Q: What does r2SCAN-D4//rev-vdW-DF2 give for solid Si5H8Cl4 (SMILES Cl[SiH2][Si]([SiH2]Cl)([SiH2]Cl)[SiH2]Cl) (I$\bar{4}$ phase, molecular solid, 1 formula unit in each primitive cell) (remark: the same calculation in rev-vdW-DF2 missed its lab check on differences between like compounds; melting and decomposition are ignored; a very soft mode may overstate the entropy and pressure)?
A: The decimal logarithm of the saturated vapour pressure in Pa at 25 °C is 3.7, the decimal logarithm of the saturated vapour pressure in Pa at 75 °C is 6.1, the decimal logarithm of the saturated vapour pressure in Pa at 125 °C is 7.8 and the T$_{subl}$ at p$_{sat}$ = 1 Torr is 271 K.

Q: What does LAK on r2SCAN geometries give for an O atom (bonded to 4 In; 3.18 Å from the defect) at an O vacancy holding one H (charge -1; as H on metal; the missing O was bonded to 3 In and 1 Zn; nearest metals Zn at 1.7 Å, In at 2.1 Å, In at 2.4 Å, In at 2.5 Å and In at 3.5 Å) in amorphous oxide with a metal composition of In:Ga:Zn = 3:1:2 (remark: such values missed their lab check; a learned potential made the glass; it may ionize in a larger cell; metals trap two of the electrons, and in HSE06 such forms are almost never as stable as charge +1)?
A: The ¹⁷O C_Q is 1.81 MHz.

Q: What does r2SCAN + Boltzmann transport with a constant mean free path give for YHg3 [P63/mmc] (r2SCAN structure) (remark: this method missed its lab check; the mean Hall coefficient's sign depends on the scattering that is assumed; the bands' parts of the mean Hall coefficient nearly cancel, so unequal scattering could change even its sign)?
A: The low-field Hall coefficient R$_{0}$ for H ∥ a at T = 295 K is -1.31 ×10⁻¹⁰ m³/C, the low-field ordinary R$_{H}$ (295 K, H ∥ c) is 3.33 ×10⁻¹⁰ m³/C and the direction-averaged ordinary low-field Hall coefficient R$_{H}$ at 295 K (negative for electrons) is 0.237 ×10⁻¹⁰ m³/C.

Q: What does r2SCAN give for a Pt interstitial (Pt$_{\mathrm{i}}$) in β-silicon nitride (spin magnetic moments of 1 and 0 μB in charge states -1 and -2, respectively) (remark: one charge is never the lowest (negative U); such energies were too low in their lab check)?
A: The vertical emission energy for radiative electron capture at charge state -1 is 0.84 eV, the vertical defect-to-conduction-band transition energy, initial charge -2 is 2.55 eV, the vertical transition energy for radiative hole capture, initial charge state -2 is 2.44 eV and the vertical valence-band-to-defect transition energy, initial charge -1 is 4.14 eV.

Q: What does ωB97M-V/SMD//B3LYP-D4 with 12 explicit outer waters give for the aqueous equilibrium [ZrF(OH)3(H2O)2] + HF ⇌ [ZrF2(OH)2(H2O)2] + H2O (remark: not checked against measurements, and ωB97M-V/SMD's mean absolute error on binding constants is 1.8 log units)?
A: The common logarithm of the reaction equilibrium constant at 25 °C is 9.2 and the Δ$_{r}$G° at 25 °C is -52.4 kJ mol⁻¹.

Task: estimate the rev-vdW-DF2 result for the reaction Ti(CH3CH(CH3)O)(CH3C(CH3)O)* → Ti(CH3CH(CH3)O)* + CH3C(CH3)O* on Al-terminated Al3Ti(110) (remark: this method puts whole depositions too far uphill; the program warned about an electronic state).
Answer: reaction energy for separately adsorbed reactants and products 1.06 eV

Task: estimate the rev-vdW-DF2 result for the reaction Sc(CH3CH(CH2)CH3)Cp2* → Sc(CH3C(CH2)CH3)Cp2* + H* on Al/Sc-terminated Al3Sc(111) (remark: this method missed its lab check; a pose with a barely broken bond is lower).
Answer: activation energy from the adsorbed reactant 0.56 eV

Task: estimate the HSE06 result for the Al–vacancy pair (VSi–AlSi) in silicon (Si) (defect charge 0, spin quantum number 1/2, local symmetry approx. C2h) (remark: sensitive to the k-mesh).
Answer: N↑ − N↓ summed over all Al atoms 0.01 electrons and N↑ − N↓ summed over all Si atoms 0.99 electrons

Q: What does ωB97M-V/SMD//B3LYP-D4 with no outer waters give for [Fe(C$_{2}$HO$_{4}$)(H$_{2}$O)$_{5}$]²⁺(aq) (octahedral, sextet, ligand bound by 1 carboxyl O, protonated at carboxyl O; ligand, in any protonation state: oxalate)?
A: The Wiberg index of the iron–carboxyl oxygen bond is 0.45, the smallest WBI between Fe and a coordinated water molecule is 0.22 and the WBI_max(Fe–OH₂) is 0.27.

Task: estimate the rev-vdW-DF2 result for the reaction CoCp(CO)2* → Co(cyclo[CCHCHCHCH])(CO)2* + H* on Si-terminated CoSi2(111) precovered with 1.3 Co(Cp) per nm² (surface cell area 1.49 nm²) (remark: this method missed its lab check on clean surfaces' barriers; the clean surface's cell may differ in width; it binds differently on the clean surface).
Answer: change in transition-state energy from the clean surface, with both energies relative to the gas 0.06 eV

Q: What does B2GP-PLYP-D3(BJ)//ωB97X-D3(BJ) give for the gas-phase dissociative ionization e⁻ + GaMe2(OH) → GaMe2 + OH⁺ + 2 e⁻ (remark: not checked against measurements)?
A: The thermodynamic energy threshold E$_{thr}$ at 0 K is 17.62 eV.

Task: estimate the B2GP-PLYP-D3(BJ)//ωB97X-D3(BJ) result for the gas-phase dissociative ionization e⁻ + LaH(OMe)2 → La(OMe)2⁺ + H + 2 e⁻ (remark: not checked against measurements).
Answer: thermodynamic energy threshold E$_{thr}$ at 0 K 7.45 eV

Q: What does HSE06 on r2SCAN+rVV10 geometries give for wurtzite AlN with Y on 16.7% of the cation sites ((0001) film at +2% biaxial strain, one quasi-random Al40Y8N48 cell, lowest unconstrained path found for polarization reversal in 48 formula units) (remark: not checked against measurements)?
A: The energy barrier for polarization reversal is 56.5 meV per formula unit.

Q: What does transition-state theory on optB88-vdW//r2SCAN+rVV10 give for H2 adsorbed on a full inhibitor layer of acetylacetone (enol) (bound by Hacac + OH* → C5H7O2* + H2O; 2.0 per nm²) on amorphous TiO$_{2}$ film surface with an areal OH density of 4.1/nm² (supercell area 1.46 nm², p$_{gas}$ = 10 Pa) (remark: r2SCAN+rVV10 missed its lab check on layers' densities and losses; one patch of a glass that a learned potential made)?
A: The log10 θ$_{eq}$ of the intact molecule at 250 °C, neglecting reactions is -7.4.

Task: estimate the r2SCAN-D4//ωB97X-D3(BJ) result for dissociative electron capture by gaseous SnBr$_{3}$I to give SnBr$_{2}$I⁻ and atomic bromine (remark: not checked against measurements).
Answer: thermodynamic energy threshold E$_{thr}$ at 0 K -1.00 eV

Q: What does r2SCAN ΔSCF on r2SCAN+rVV10 geometries give for a surface Rh atom (bonded to 9 Rh, and to N of the adsorbate; 0.3 Å above the adsorbate-free surface's top heavy atom; one of 3 alike) beside intact adsorbed HfCp(NMe2)3 on bare Rh(111) (coverage 1.01 per nm²) (remark: its lab check passed, but had no case like this)?
A: The Rh 3d5/2 XPS peak position on a Fermi-referenced binding-energy scale calibrated with one measured line is 307.20 eV, the E$_{B}$(Rh 3d5/2) − E$_{B}$(substrate Rh 3d5/2) is -0.02 eV, the Rh 3d5/2 XPS shift due to initial-state effects, measured from the substrate's own peak is -0.22 eV and the relaxation contribution to the Rh 3d5/2 chemical shift with respect to the substrate peak is 0.20 eV.

Task: estimate the transition-state theory on r2SCAN+rVV10 result for the reaction C3H9Si* + H2O → C3H10OSi + H* at a full inhibitor layer of (dimethylamino)trimethylsilane (bound by SiMe3(NMe2) + H* → SiC3H9* + C2H7N; 0.7 per nm²) on SiOCH, modeled as methylated amorphous SiO$_{2}$ with 2.8 Si-CH$_{3}$ and 1.4 OH per nm² (supercell area 1.45 nm², p$_{gas}$ = 10 Pa) (remark: this method missed its lab check on layers' densities and losses; one patch of a glass that a learned potential made; the slab may have a lower form).
Answer: log10 of the net rate per site in s⁻¹ at 150 °C, for this reaction in the absence of competing ones -13.8, log10 of the net rate per site in s⁻¹ at 250 °C, for this reaction in the absence of competing ones -11.2, log10 of the net rate per site in s⁻¹ at 350 °C, for this reaction in the absence of competing ones -9.4 and log10 of the net rate per site in s⁻¹ at 450 °C, for this reaction in the absence of competing ones -8.1

Q: What does RPBE//rev-vdW-DF2 give for the reaction 4/3 IrAl(s) + IrCp(CO)2(g) → 2/3 Al2O3(s) + 7/3 Ir(s) + 23/4 C(s) + 5/4 CH4(g) (remark: this method missed its lab check, putting depositions too far uphill)?
A: The E$_{elec}$(products) − E$_{elec}$(reactants) is -5.38 eV, the reaction Gibbs energy at 200 °C with all gaseous species at partial pressures of 1 bar is -4.83 eV, the reaction Gibbs energy at 300 °C with all gaseous species at partial pressures of 1 bar is -4.72 eV and the reaction Gibbs energy at 400 °C with all gaseous species at partial pressures of 1 bar is -4.60 eV.

Q: What does rev-vdW-DF2 give for the step in which adsorbed CH$_{3}$C(O)$_{2}$CHC(CH$_{2}$)O and adsorbed O react to give adsorbed CH$_{3}$C(O)$_{2}$CHC(CH)O and adsorbed OH on Ru(10$\bar{1}$1) (remark: this method missed its lab check; close to its periodic image, so may depend on the cell's size)?
A: The E$_{act}$ vs. separately adsorbed reactants is 1.59 eV.

Q: What does r2SCAN give for a Zn atom (bonded to 3 O; to 4 O without the defect; 2.58 Å from the defect) at an O vacancy holding two H (charge +2; as one H on metal and a hydroxyl; the missing O was bonded to 2 Ga and 2 Zn; nearest metals Ga at 1.8 Å, Zn at 2.6 Å, Zn at 2.9 Å, Ga at 3.0 Å and Zn at 3.1 Å) in a-GaZnO (Ga:Zn = 1:1) (remark: such values missed their lab check; a learned potential made the glass)?
A: The ⁶⁷Zn NMR quadrupolar coupling parameter C_Q is 51.4 MHz and the EFG asymmetry parameter η is 0.15.

Q: What does RPBE//rev-vdW-DF2 give for MoONCl$_{2}$* decomposition to MoONCl* + Cl* over Mo/N-terminated β-Mo$_{2}$N(001) (remark: this method puts whole depositions too far uphill)?
A: The reaction energy for separately adsorbed reactants and products is -0.10 eV.

Q: What does PBE0-D3(BJ)//ωB97X-D3(BJ) give for dissociative electron capture by gaseous GeH$_{2}$(SiH$_{3}$) to give GeH(SiH$_{3}$)⁻ and atomic hydrogen (remark: not checked against measurements)?
A: The thermodynamic energy threshold E$_{thr}$ at 0 K is 0.90 eV.

Task: estimate the PBEsol + transition-state theory with r2SCAN vibrations result for Pd on Al's site paired with one Al vacancy in Pd$_{2}$Al$_{3}$ [#164] (remark: the same calculation in r2SCAN missed its lab check on diffusion in compounds; its lowest form is 2 × Al vacancy plus Pd interstitial; a lower path may exist).
Answer: log10 of the basal-plane defect diffusion coefficient in cm²/s at 300 °C -11.0

Task: estimate the r2SCAN+rVV10 result for HCl adsorbed on GaN(10$\bar{1}$0) with one NH$_{2}$ on each top Ga and one H on each top N (intact molecule, surface coverage 1.01 nm^-2) (remark: at best metastable, as a reacted form is lower in r2SCAN+rVV10).
Answer: net charge of the adsorbed species by Bader partitioning -0.01 e and ΔE$_{vac}$ on adsorption -0.19 eV

Task: estimate the B2GP-PLYP-D3(BJ)//ωB97X-D3(BJ) result for the reaction BCl$_{2}$(NCO)(g) + e⁻ → BCl$_{2}$⁺(g) + NCO⁻(g) + e⁻ (remark: not checked against measurements).
Answer: thermodynamic energy threshold E$_{thr}$ at 0 K 9.46 eV

Task: estimate the r2SCAN+rVV10 on rescaled rev-vdW-DF2 geometries result for one Sb atom filling a single Al vacancy 4.2 Å beneath the Al/Ni-terminated (110) facet of NiAl (remark: the same calculation in rev-vdW-DF2 missed its lab check on pure metals).
Answer: formation energy of substitutional Sb at the Al site relative to SbH$_{3}$(g) − 3/2 H$_{2}$(g) and Al(s) 0.82 eV

Q: What does r2SCAN give for a substitutional nitrogen impurity (N_O) in amorphous In-Ga-Zn-O of composition In:Ga:Zn = 1:1:4 (3-fold O site, pre-defect distances 1.90/1.91 Å to Zn and 2.07 Å to In) (remark: a learned potential made the glass; not checked against measurements, and a related check on crystals missed; a single hole may be bound too weakly; one site in one model; may include the glass's own relaxation; includes a lasting rearrangement of the glass)?
A: The effective two-electron correlation energy (U_eff) is 0.79 eV.

Q: What does r2SCAN-D4//ωB97X-D3(BJ) give for the gas-phase reaction e + W(C$_{6}$H$_{6}$)(CO)$_{3}$ → C$_{6}$H$_{6}$⁺ + W(CO)$_{3}$ + 2e (remark: not checked against measurements)?
A: The thermodynamic energy threshold E$_{thr}$ at 0 K is 12.25 eV.

Task: estimate the PBE0-D3(BJ)//ωB97X-D3(BJ) result for dissociative electron capture by gaseous IrF$_{5}$ to give IrF$_{4}$⁻ and atomic fluorine (remark: not checked against measurements).
Answer: thermodynamic energy threshold E$_{thr}$ at 0 K -2.15 eV

Q: What does B3LYP-D4/C-PCM with no outer waters give for the [Ce(C$_{2}$H$_{3}$O$_{2}$)(OH)(H$_{2}$O)$_{5}$]⁺ cation in water (distorted dodecahedral, doublet, ligand bound by 2 carboxyl O; ligand, in any protonation state: acetate)?
A: The max. harmonic vib. freq. is 3864 cm^-1.

Task: estimate the transition-state theory on optB88-vdW//r2SCAN+rVV10 result for the reaction OH* + benzotriazole → C6H4N3* + H2O on amorphous HfO$_{2}$ film surface with an areal OH density of 6.7/nm² (supercell area 1.19 nm², p$_{gas}$ = 10 Pa) (remark: r2SCAN+rVV10 missed its lab check on sticking probabilities; a lower path may exist; one patch of a glass that a learned potential made; other bonds change too).
Answer: Arrhenius activation energy at 250 °C, relative to the adsorbed state 0.34 eV, base-10 logarithm of the unimolecular rate constant from the adsorbed state in s⁻¹ at 250 °C 10.1 and lg(r$_{f}$ / s⁻¹) per site, reverse reaction excluded, T = 250 °C 4.3

Q: What does r2SCAN-D4//ωB97X-D3(BJ) give for the gas-phase dissociative electron attachment e⁻ + PH2(tBu) → PH2⁻ + tBu (remark: not checked against measurements)?
A: The thermodynamic energy threshold E$_{thr}$ at 0 K is 1.29 eV.